Simulation summary

Task: estimate the HSE result for a pair made of Zn at the Al position and a missing Al atom in α-Al$_{2}$O$_{3}$ (charge -1, spin 3/2, about C1 symmetry, nucleus: O with 2 Al at 1.85 to 1.91 Å and 1 Zn at 2.14 Å, 3.12 Å from the atom with the most spin) (remark: the ground state is unsure).
Answer: principal ¹⁷O hyperfine value (smallest in size) 21.8 MHz, principal ¹⁷O hyperfine value (middle in size) 23.6 MHz, principal ¹⁷O hyperfine value (largest in size) -93.0 MHz and core-polarization part of the isotropic ¹⁷O hyperfine coupling 33.0 MHz

Task: estimate the GGA-PBEsol result for a perfect crystal of fluorite NiSi2 (pulled normal to (113) at 0 K with the lateral lattice held and no shear, in its smallest cell, which allows no slip, tension positive).
Answer: normal stress (at 30% strain) 20.7 GPa

Task: estimate the HSE result for Ag at the Al position in 2H-AlN (net spin 3 μB at charge +1 and 2 μB at charge 0).
Answer: transition level above valence band (+1/0) 1.01 eV and transition level below conduction band (+1/0) 4.58 eV

Q: What does optB88-vdW//rev-vdW-DF2 give for the reaction Al(CH3)I2* → Al(CH3)I* + I* on Al/Cu-terminated θ-CuAl2(101) (remark: the same calculation in rev-vdW-DF2 missed its lab check; the saddle has no imaginary mode on a rigid slab; the saddle is mainly another motion than the bond's breaking)?
A: The activation barrier from the adsorbed reactant is 0.00 eV and the energy of the transition state relative to the gas-phase reactant is -1.71 eV.

Task: estimate the r2SCAN+rVV10//rev-vdW-DF2 result for the reaction Ir(hfac)(CO)2* + O* → Ir(hfac)(CO)* + CO2* on Ir(100) (hfac: hexafluoroacetylacetonate) (remark: this method puts whole depositions too far uphill; a bond is so stretched that an adsorbate may be little more than its pieces).
Answer: reaction energy (each species adsorbed separately) -0.15 eV

Task: estimate the r2SCAN+rVV10//rev-vdW-DF2 result for the reaction Ni(NO)* → Ni* + NO* on Ni/Si-terminated NiSi(010) (axes b < a < c) (remark: the same calculation in rev-vdW-DF2 missed its lab check).
Answer: activation barrier from the adsorbed reactant 0.58 eV

Q: What does TASK give for H interstitial close to the Ge(110)/GeO$_{2}$ interface (1.8 Å into the amorphous GeO2 from interface 2, bonded to 1 O at charge +1, bonded to 1 O at charge -1) (remark: one site in one model; a metastable level in HSE06; the H stays a proton, with its electrons on the stack's own atoms; its depth differs with its charge; the same calculation in HSE06 missed its lab check)?
A: The transition level above valence band of Ge (+1/0) is 0.62 eV.

Q: What does PBEsol on r2SCAN geometries give for a single Ge impurity in organosilicate low-k glass (SiCOH) with one methyl group for each three Si (charge +2, Fermi level at mid-gap, mean over cells' lowest sites) (remark: not checked against measurements; the glass is a bond-switching model)?
A: The solution energy (against bulk Ge) is 4.10 eV and the solution energy (against a free Ge atom) is -0.05 eV.

Task: estimate the HSE result for a pair made of N at the O position and Si at the Zr position in baddeleyite (ZrO$_{2}$) (charge 0, spin 1/2, on the O site with 4 Zr at a mean 2.21 Å, about C1 symmetry, nucleus: Si with 3 O at 1.65 to 1.70 Å and 1 N at 1.77 Å, part of the defect, 1.77 Å from the atom with the most spin) (remark: this charge is never the stable one).
Answer: net spin on the atom (in its Voronoi cell) -0.003 electrons, net s spin on the atom (in its PAW sphere) -0.004 electrons, net p spin on the atom (in its PAW sphere) -0.007 electrons and net d spin on the atom (in its PAW sphere) 0.004 electrons

Task: estimate the r2SCAN + T-matrix and Boltzmann transport result for a vacant Zn lattice site in cubic ZnSe (charge -2, no free-carrier scattering, 1e20 defects/cm³) (remark: this method missed its lab check on dopants that give free carriers; the defect's scattering is probably a little low; a lower structure may have been missed; this charge state may not be the stable one).
Answer: lattice thermal conductivity at 300 K (free paths limited by boundaries to 20 nm) 3.16 W/(m K), lattice thermal conductivity at 300 K (free paths limited by boundaries to 100 nm) 5.41 W/(m K) and lattice thermal conductivity at 300 K (free paths limited by boundaries to 1000 nm) 8.49 W/(m K)

Task: estimate the LDA result for layered hexagonal GaN alloyed with Ca and Ti (16.7% and 16.7% of the cation sublattice, respectively), flat layers imposed (clamped to the wurtzite phase's (0001) plane at +2% biaxial strain, one quasi-random Ga32Ca8Ti8N48 cell) (remark: not checked against measurements).
Answer: lattice constant a 3.335 Å and lattice constant c 4.692 Å

Task: estimate the HSE06 on r2SCAN geometries result for a Ga atom (bonded to 4 O at 1.82 to 1.86 Å) in amorphous In-Ga oxide (In:Ga = 3:1) (defect-free, quenched sample 8) (remark: such values missed their lab check; a learned potential made the glass; the sign means little, as η is near 1).
Answer: quadrupole coupling C_Q of ⁷¹Ga 10.1 MHz

Task: estimate the G0W0@ωB97X-D3(BJ)//ωB97X-D3(BJ) result for gaseous Hf(NHMe)(OMe)3 (name: trimethoxo(methylamido)hafnium) (remark: not checked against measurements).
Answer: binding energy of occupied level 7 (counted from the highest, with levels of like energy grouped) 13.8 eV, binding energy of occupied level 8 (counted from the highest, with levels of like energy grouped) 14.5 eV, binding energy of occupied level 9 (counted from the highest, with levels of like energy grouped) 15.1 eV, binding energy of occupied level 10 (counted from the highest, with levels of like energy grouped) 15.3 eV, binding energy of occupied level 11 (counted from the highest, with levels of like energy grouped) 15.3 eV and binding energy of occupied level 12 (counted from the highest, with levels of like energy grouped) 15.8 eV

Q: What does r2SCAN+rVV10 on r2SCAN geometries give for Rh interstitial in a-HfAl$_{2}$O$_{5}$ (mean over cells' lowest sites) (remark: not checked against measurements; a learned potential made the glass)?
A: The transition level above valence band (+3/+2) is 1.17 eV, the transition level above valence band (+2/+1) is 1.62 eV, the transition level above valence band (+1/0) is 2.81 eV and the transition level above valence band (0/-1) is 3.10 eV.

Task: estimate the r2SCAN on r2SCAN+rVV10 geometries result for the reaction Y-O + NH3 → Y-NH2 + H-O of one molecule with one Y-O bond in a-Y$_{2}$O$_{3}$ (at one 2.16 Å bond picked as typical, with the attacked Y bonded to 6 O, and the leaving O to 4 Y at angles of 87°, 100° and 105° to the bond) (remark: barely checked against measurements; a learned potential made the glass; other bonds change too; probably about 0.2 eV too low, to judge by coupled cluster on molecules; the search is unsure in glasses with a metal; the attacked bond doesn't fully break; includes a lasting rearrangement of the glass).
Answer: transition-state energy (relative to the free gas and the empty glass) 1.89 eV

Task: estimate the GGA-PBEsol result for a single In adatom at a type-A step edge (square microfacet) of Au(111).
Answer: energy at the step's foot relative to the terrace -0.565 eV